r2SCAN-D4//ωB97X-D3(BJ) predicts that the gas-phase dissociation SO2Cl → SO2 + Cl (remark: not checked against measurements) has a bond strength (BDE, 0 K) of 0.88 eV.